Computed values

- Ni(tmeda)Cl2 adsorbed on Al/Ni-terminated NiAl(110) precovered with 5.5 C2H5 per nm², 1.64 nm² cell, tmeda: tetramethylethylenediamine: rev-vdW-DF2 (remark: the layer has a lower arrangement that the search missed; the search may have missed a lower arrangement of the layer) shortest interfacial Cl–Al bond, adsorbate Cl to surface Al 2.42 Å, shortest interfacial Cl–Ni bond, adsorbate Cl to surface Ni 2.40 Å, d_Ni–N of the adsorbed species 2.07 Å, d_C–N of the adsorbed species 1.48 Å, C–C bond length in the adsorbate 1.51 Å, longest Ni-Cl bond length in the adsorbate 2.26 Å
- amorphous oxide of In and Ga in the atomic ratio 1:5, O atom (bonded to 3 Ga; 2.77 Å from the defect) at an O vacancy holding one H (charge -1; as H on metal; the missing O was bonded to 1 In and 2 Ga; nearest metals Ga at 1.7 Å, In at 1.9 Å, Ga at 2.1 Å, Ga at 3.1 Å and Ga at 3.6 Å): r2SCAN meta-GGA (remark: not checked against measurements; a learned potential made the glass; metals trap two of the electrons, and in HSE06 such forms are almost never as stable as charge +1; without the cell's charged background, about 0.2 eV higher per unit of positive charge; with the core hole its sign may differ) initial-state chemical shift of the O 1s binding energy from its mean in the defect-free film 0.13 eV, ΔE_B(O 1s, initial state) with respect to the same site in the defect-free cell -0.33 eV
- a shorted capacitor of polar (Pca21) Hf0.5Zr0.5O2 (001) between Si-ended CoSi2(001) electrodes, 8 cation planes thick, ordered alloy, fluorite-type CoSi2 strained to fit the film, abrupt single-domain model, polarization counted from cubic fluorite, with 1/2 F added for each outermost cation at its top interface, polarized away from the top interface, at the interface that the polarization points toward: r2SCAN+rVV10 (remark: not checked against measurements; the electrode is strained by up to 5.1%; an electrode reconstructed) distance between the film's outermost cation plane and the first electrode plane 2.31 Å, rumpling of the electrode's first atomic plane 0.07 Å, total Bader charge in the interface-side half of the electrode slab 1.68 e/nm², avg. Bader charge, outermost film O -1.49 e, maximum protrusion of film oxygen beyond the film's outermost cations 0.62 Å
- amorphous oxide of In and Zn in the atomic ratio 1:3, O atom (bonded to 1 In and 3 Zn; 2.78 Å from the defect) at an O vacancy (charge 0; the missing O was bonded to 2 In and 1 Zn; nearest metals In at 2.0 Å, In at 2.1 Å, Zn at 2.6 Å, Zn at 2.8 Å and Zn at 3.4 Å): LAK on r2SCAN geometries (remark: such values missed their lab check; a learned potential made the glass; it may ionize in a larger cell) C_Q(¹⁷O) -2.28 MHz
- isolated Co adatom on Ru(0001) whose top layer contains Sb at a fraction of 1/4: RPBE (remark: not checked against measurements; the added element's arrangement is assumed) lowest hopping diffusion barrier 0.620 eV, activation barrier for atomic exchange between the adatom and the surface layer 0.682 eV
- reaction Co(iPr-amd)2* → Co(iPr-amd)* + iPr-amd* on Si-terminated CoSi2(111) precovered with 6.1 Co per nm², 1.49 nm² cell, iPr-amd: N,N'-diisopropylacetamidinate: r2SCAN+rVV10//rev-vdW-DF2 (remark: the same calculation in rev-vdW-DF2 missed its lab check on clean surfaces' barriers; DFT didn't follow the whole path; may be bound too weakly, as this method favours another spin; the top lies below the separated reactants or products) E_TS relative to the gas-phase reactant -3.63 eV
- amorphous oxide of Ga and Zn in the atomic ratio 1:5, O atom (neighbours Ga at 1.85 Å (which has 3 O), Zn at 1.97 Å (4 O), Zn at 2.02 Å (4 O), Zn at 2.26 Å (5 O); 2.92 Å from the defect) at an O vacancy with one H 3.4 Å away (charge 0; as H on metal; the missing O was bonded to 1 Ga and 3 Zn; the metals nearest to the vacant site are Ga at 1.6 Å, Zn at 1.9 Å, Zn at 2.4 Å, Zn at 2.5 Å and Zn at 3.3 Å): r2SCAN meta-GGA (remark: a learned potential made the glass; the structure isn't a minimum in HSE06; this form is never the stable one in HSE06) s-orbital spin population in the atom's PAW sphere 0.003 electrons, p-projected spin density integrated over the atomic PAW sphere 0.075 electrons
- H2* on Rh(211) at an acac precoverage of 2.2 nm⁻², 1.78 nm² cell, acac: acetylacetonate: rev-vdW-DF2 (remark: this method missed its lab check on clean surfaces; it may split as it lands) chemisorption or physisorption energy (negative if bound) -0.21 eV
- bond scission of adsorbed AlH(CH3) that gives AlH* and CH3* on the Al-terminated (10-11) surface of Ni2Al3: optB88-vdW//rev-vdW-DF2 (remark: this method puts whole depositions too far uphill) reaction energy with each species adsorbed separately -0.17 eV
- CH3 adsorbed on Al-terminated γ-TiAl(110) precovered with 17.5 Al per nm², 1.37 nm² surface supercell: r2SCAN+rVV10//rev-vdW-DF2 (remark: the same calculation in rev-vdW-DF2 missed its lab check on clean surfaces; the slab's lower magnetic state isn't used) chemisorption or physisorption energy (negative if bound) -2.04 eV, shift in adsorption energy vs. the clean surface (positive if weaker) -0.35 eV
- quartz (silica) (P3_221, trigonal), Ge–Mg complex (Ge_Si–Mg_Si), charge -1, spin 1/2, about C1 symmetry, nucleus: Ge with 4 O at 1.73 to 1.74 Å, part of the defect, 1.74 Å from the atom with the most spin: PBEsol on HSE06 geometries (remark: HSE06, which gave the structure, may spread the hole too far) ⁷³Ge NQCC (eQV_zz/h) 23.3 MHz, net spin within the atom's Voronoi cell -0.002 electrons
- cubic zirconium nitride (ZrN) (Fm-3m, cubic), under [111] uniaxial tensile stress: r2SCAN meta-GGA (remark: past the first instability in r2SCAN) volume change at 20% tensile strain 11.3 %, volume change at 22.5% tensile strain 13.2 %, volume change at 25% tensile strain 15.2 %, volume change at 27.5% tensile strain 17.3 %, volume change at 30% tensile strain 19.5 %, volume change at 32.5% tensile strain 21.6 %
- amorphous multicomponent oxide with In, Ga and Zn cations in a mole ratio of 1:1:2, O atom (bonded to 1 In, 1 Ga and 2 Zn; to 1 Ga and 2 Zn without the defect; 3.65 Å from the defect) at an O vacancy (charge +2; the missing O was bonded to 2 In and 2 Zn; nearest metals Zn at 1.8 Å, In at 2.3 Å, In at 2.3 Å, Zn at 2.8 Å and Ga at 3.3 Å): r2SCAN meta-GGA (remark: such values missed their lab check; a learned potential made the glass) C_Q(¹⁷O) -1.53 MHz, electric-field-gradient (EFG) asymmetry η 0.32
- amorphous multicomponent oxide with In, Ga and Zn cations in a mole ratio of 1:2:1, O atom (neighbours Ga at 1.82 Å (which has 4 O), Zn at 1.95 Å (3 O), Ga at 2.07 Å (6 O); 2.59 Å from the defect) at interstitial H (charge -1; as H on metal; nearest metals Ga at 1.6 Å, Zn at 2.2 Å, Zn at 2.6 Å, Ga at 3.1 Å and Ga at 3.2 Å): LAK ΔSCF on r2SCAN geometries (remark: not checked against measurements; a learned potential made the glass; usually not the lowest form at this charge; includes a lasting rearrangement of the glass; without the cell's charged background, about 0.2 eV higher per unit of positive charge) ΔBE(O 1s) relative to the O mean in the defect-free film -0.49 eV
- amorphous In-Ga-Zn oxide (In:Ga:Zn = 2:3:1), In atom (bonded to 5 O; to 6 O without the defect; 2.54 Å from the defect) at an O vacancy holding one H (charge -1; as H on metal; the missing O was bonded to 1 In, 2 Ga and 1 Zn; nearest metals Zn at 1.6 Å, Ga at 2.0 Å, Ga at 2.1 Å, In at 2.5 Å and Ga at 2.9 Å): r2SCAN meta-GGA (remark: such values missed their lab check, which had only other elements; a learned potential made the glass; it may ionize in a larger cell; metals trap two of the electrons, and in HSE06 such forms are almost never as stable as charge +1) ¹¹⁵In nuclear quadrupole coupling constant (C_Q) 120 MHz, electric-field-gradient (EFG) asymmetry η 0.69
- a-Al2O3 (7.2 OH/nm²), surface Al atom (bonded to 4 O; 3.0 Å below the adsorbate-free surface's top heavy atom) beside reacted Mo(NtBu)2(NMe2)2 (turned into C12H31MoN4 (with H from the slab, on O)), adsorption density 0.45 nm⁻²: PBEsol ΔSCF on r2SCAN+rVV10 geometries (remark: its lab check passed, but had no case like this; one small patch, and a learned potential made the glass; the surface is metastable, as it has a lower form; other products may be lower) ΔBE(Al 2p3/2) vs. the substrate peak 0.19 eV
- Si–C scission (cluster: Si(OH)3-CH3, model for: low-k SiCOH, etchant: aq. F⁻), 4 added explicit waters, c(etchant) = 1 mol/L, along the associative path: ωB97M-V/SMD//B3LYP-D4 (remark: this method missed its lab check; the change with temperature is unreliable) Gibbs free energy barrier at 80 °C (largest rise from the reactants or any preceding minimum) 170.5 kJ/mol, decadic logarithm of the Eyring–Polanyi rate per bond in s⁻¹ at 80 °C with etchant at 1 mol dm⁻³ -12.3
- [Hf(C2O4)2(OH)2(H2O)]2− in water, pentagonal bipyramidal, singlet, ligand bound by 4 carboxyl O; ligand, in any protonation state: oxalate: ωB97M-V/SMD//B3LYP-D4 with no outer waters lowest Wiberg bond index (WBI) among the Hf–carboxyl O bonds 0.41, largest Wiberg bond index between Hf and a carboxyl O of the ligand 0.47, bond order between hafnium and coordinated OH⁻ from Wiberg analysis 0.77, Hf–OH2 Wiberg bond index 0.32
- monoclinic (P21/c) HfO2 with S on 1.56% of the anion sites, supercell of Hf32O63S, σ_ij = 0 for all components: HSE06 on r2SCAN+rVV10 geometries (remark: not checked against measurements) calculated VBM–CBM gap (counting any defect levels) 4.82 eV
- AlN (P63mc), ordered alloy with B on 1 of 2 Al sites, wurtzite structure, neutral AlBN2 cell of symmetry Cm, B fills whole (0001) planes, in shear on (10-10) along [-12-10], other stresses relaxed: r2SCAN meta-GGA (remark: the cell distorts with no load, and only one orientation of that was followed; B has broken a bond, so the cell is no longer wurtzite) normal strain ε_n across the shear plane at γ = 1.4% 0.6 %, normal strain ε_n across the shear plane at γ = 3.5% 1.4 %, normal strain ε_n across the shear plane at γ = 7% 2.6 %, normal strain ε_n across the shear plane at γ = 10.5% 3.8 %, normal strain ε_n across the shear plane at γ = 12.2% 4.4 %, normal strain ε_n across the shear plane at γ = 14% 4.9 %
- H2O2 oxidation of the Si-H bond in Si(NH2)3-H, a cluster model of hydrogen-rich nitride or polysilazane, in water, 1 M etchant, +3 explicit H2O, multi-step oxidation: LC-ωPBE-D3(BJ)/SMD//B3LYP-D4 (remark: this method missed its lab check; probably overstates the barrier, as another protonated group would leave first) Gibbs free energy barrier at 25 °C (largest rise from the reactants or any preceding minimum) 80.1 kJ/mol, decadic logarithm of the Eyring–Polanyi rate per bond in s⁻¹ at 25 °C with etchant at 1 mol dm⁻³ -1.2
- a-HfO2 with F (reconstructed), recoil ejection of HfF from the surface, single trajectory, 17.19 eV kick to the whole HfF group along the outward normal (2 Hf-O and 3 Hf-F surface bonds, Hf 1.90 Å below the topmost atom), 1.19 nm² surface cell at 0 K: r2SCAN molecular dynamics (remark: a learned potential made the glass) potential energy gain after 14.19 fs 1.75 eV, potential energy gain after 26.34 fs 4.04 eV, potential energy gain after 42.59 fs 6.56 eV, potential energy gain after 65.9 fs 9.07 eV, potential energy gain after 94.03 fs 11.12 eV, potential energy gain after 129.9 fs 11.65 eV
- H3PO4-mediated Si–O bond hydrolysis in Si(OH)F2–OSi(OH)3 (SiO2 cluster model) in water, 3 added explicit waters, c(etchant) = 1 mol/L, along the associative path: LC-ωPBE-D3(BJ)/SMD//B3LYP-D4 (remark: this method missed its lab check) G_rel of the 3rd intermediate (adduct, T = 25 °C, zero at isolated reactants) 37.3 kJ/mol
- hexagonal La2O3 (P-3m1), Co on La's site, net spin 5 μB at charge +1 and 4 μB at charge 0: r2SCAN meta-GGA (remark: the host also self-traps holes; such barriers missed their lab check, and real ones can be far lower) ΔE_b for hole capture, q = 0 (classical, from potential energy curves along the configuration coordinate) 0.00 eV, nonradiative hole capture barrier in the Marcus approximation, charge state 0 before capture 0.00 eV
- gas-phase dissociative ionization e⁻ + Y(SMe)3 → Y(SMe)2 + SMe⁺ (rearranged) + 2 e⁻: ωB97M-V//ωB97X-D3(BJ) (remark: not checked against measurements) thermodynamic threshold energy at 0 K 11.73 eV
- SiH2Cl adsorbed on Si-terminated tetragonal MoSi2(112) precovered with 3.6 (Cp) per nm², 1.65 nm² surface supercell: RPBE//rev-vdW-DF2 (remark: the same calculation in rev-vdW-DF2 missed its lab check on clean surfaces; the search may have missed a lower arrangement of the layer) formation energy relative to SiH4(g), HCl(g) and H2(g) 0.11 eV
- Nb substitutional at the Pt site of freestanding single-layer 1T-PtS2: dielectric-dependent range-separated hybrid r2SCAN (remark: such values missed their lab check) donor level (+1/0) above E_v 1.49 eV, donor level (+1/0) below E_c 1.67 eV, CTL (+1/0) w.r.t. vacuum -5.78 eV, acceptor level (0/-1) above E_v 2.74 eV, acceptor level (0/-1) below E_c 0.42 eV, CTL (0/-1) w.r.t. vacuum -4.53 eV
- amorphous oxide of Ga and Zn in the atomic ratio 2:1, O atom (bonded to 1 Ga and 3 Zn at 1.89 to 2.06 Å), quenched structure 3, no defects: HSE06 on r2SCAN geometries (remark: such values missed their lab check; a learned potential made the glass) C_Q(¹⁷O) -1.65 MHz
- bare cubic TaN(100), distorted, surface N atom (bonded to 4 Ta, and to Si of the adsorbate; 0.3 Å above the adsorbate-free surface's top heavy atom) beside intact adsorbed SiH2Cl2, coverage 0.65 per nm²: PBEsol ΔSCF on r2SCAN+rVV10 geometries (remark: its lab check passed, but had no case like this; the thin slab distorts; the surface is metastable, as it has a lower form; the slab is probably too thin, so it may be 0.4 eV off; at best metastable, as a reacted form is lower) binding energy of the N 1s photoemission line (zero at the Fermi level, calibrated using one measured line) 398.50 eV, ΔBE(N 1s) vs. the substrate peak -0.14 eV
- Al(CH3)I* → Al(CH3)* + I* on η2-CuAl(001) (Al/Cu-terminated, axis convention b < c < a): optB88-vdW//rev-vdW-DF2 (remark: this method puts whole depositions too far uphill) reaction energy with each species adsorbed separately -0.11 eV
- regular C-C bond with added Cl in interface model 4 of SiO2 on the polar faces of 4H-SiC, in the 4H-SiC, 1.1 Å away from interface 1 with SiO2, Si face (0001): r2SCAN meta-GGA (remark: one site in one model; the passivant doesn't stay bonded at the defect; the defect moves or rebonds away from this site; not checked against measurements) energy required to remove the Cl atom to a free neutral atom at fixed defect charge 0 0.23 eV, energy required to remove the bound Cl as a free atom when the Fermi level lies at the 4H-SiC valence band maximum (VBM) 1.23 eV
- amorphous Ga-Zn oxide (Ga:Zn = 1:1), H atom (neighbours Zn at 1.62 Å (which has 3 O), Zn at 1.69 Å (3 O); nearest O at 2.52 and 2.60 Å) at interstitial H (charge -1; as H on metal; nearest metals Zn at 1.6 Å, Zn at 1.7 Å, Ga at 3.2 Å, Ga at 3.2 Å and Ga at 3.5 Å): HSE06 on r2SCAN geometries (remark: such values missed their lab check, which had only other elements; a learned potential made the glass; usually not the lowest form at this charge; includes a lasting rearrangement of the glass) ²H quadrupole coupling constant C_Q 0.090 MHz, electric-field-gradient (EFG) asymmetry η 0.14